DFT results

* CaEu4O5 in I4/m: DFT-r2SCAN (remark: 98% if the elements aren't told apart) proportion of the equilibrium particle surface occupied by the dominant facet type 66 %
* copper tantalum telluride in P-43m: DFT-r2SCAN magnetic moment per atom 0.00 μB/atom